Computed values

| compound | symmetry | method | result |
|---|---|---|---|
| Ag3IrSc4 | P4/mmm, #123 | r2SCAN | principal EFG component Vzz at the Ir site -3.35 ×10²¹ V/m²; η of the EFG at Ir 0.00; Ir quadrupolar coupling magnitude 66.2 MHz; highest zero-field quadrupole resonance frequency of the Ir nuclei 33.1 MHz |
| Zn6Ag2Pt | C2/c, #15 | r2SCAN | principal EFG component Vzz at the Pt site -8.77 ×10²¹ V/m²; η of the EFG at Pt 0.28 |
| In5AuBa2 | Cmcm, #63 | r2SCAN | principal EFG component Vzz at the Au site 36.3 ×10²¹ V/m²; η of the EFG at Au 0.16; Au quadrupolar coupling magnitude 480 MHz; highest zero-field quadrupole resonance frequency of the Au nuclei 241 MHz |
| AuNiYSi2 | I-4m2, #119 | r2SCAN | principal EFG component Vzz at the Au site -2.75 ×10²¹ V/m²; η of the EFG at Au 0.00; Au quadrupolar coupling magnitude 36.4 MHz; highest zero-field quadrupole resonance frequency of the Au nuclei 18.2 MHz; principal EFG component Vzz at the Si site -0.94 ×10²¹ V/m² |
| La2AuGa7 | P-4m2 | r2SCAN | principal EFG component Vzz at the Au site -18.0 ×10²¹ V/m²; η of the EFG at Au 0.00 |
| C8H20AuF6N4P | C2/m, #12 | r2SCAN+rVV10 | principal EFG component Vzz at the Au site -100 ×10²¹ V/m²; η of the EFG at Au 0.09; Au quadrupolar coupling magnitude 1327 MHz; highest zero-field quadrupole resonance frequency of the Au nuclei 665 MHz |
| AuAg2La8 | C2/m, #12 | r2SCAN | principal EFG component Vzz at the Au site -4.10 ×10²¹ V/m²; η of the EFG at Au 0.84; Au quadrupolar coupling magnitude 54.2 MHz; highest zero-field quadrupole resonance frequency of the Au nuclei 30.1 MHz |
| HgCsCl2 | I4/mmm, #139 | r2SCAN+rVV10 | principal EFG component Vzz at the Hg site -8.51 ×10²¹ V/m²; η of the EFG at Hg 0.00 |
| Cs3AuTe | P21/m | r2SCAN+rVV10 | principal EFG component Vzz at the Au site -25.2 ×10²¹ V/m²; η of the EFG at Au 0.67; Au quadrupolar coupling magnitude 334 MHz; highest zero-field quadrupole resonance frequency of the Au nuclei 179 MHz |
| GaPt4Si | P4/mmm, #123 | r2SCAN | principal EFG component Vzz at the Si site -0.16 ×10²¹ V/m² |
| BaAu | Cmcm | r2SCAN | principal EFG component Vzz at the Au site 9.43 ×10²¹ V/m²; η of the EFG at Au 0.64 |
| BiHg2Rb2 | Immm, #71 | r2SCAN+rVV10 | principal EFG component Vzz at the Hg site 38.6 ×10²¹ V/m²; η of the EFG at Hg 0.26 |
| SnIr3La2 | R-3m, #166 | r2SCAN | principal EFG component Vzz at the Ir site 15.2 ×10²¹ V/m²; η of the EFG at Ir 0.99 |
| NiRuIr | Ama2 | r2SCAN | principal EFG component Vzz at the Ir site -4.88 ×10²¹ V/m²; η of the EFG at Ir 0.35; Ir quadrupolar coupling magnitude 96.3 MHz; highest zero-field quadrupole resonance frequency of the Ir nuclei 49.2 MHz |
| Pt2YB2 | C2/c, #15 | r2SCAN | principal EFG component Vzz at the Pt site -24.9 ×10²¹ V/m²; η of the EFG at Pt 0.85 |
| Ba3IrCl2 | C2/m | r2SCAN+rVV10 | principal EFG component Vzz at the Ir site -17.5 ×10²¹ V/m²; η of the EFG at Ir 0.04; Ir quadrupolar coupling magnitude 345 MHz; highest zero-field quadrupole resonance frequency of the Ir nuclei 173 MHz |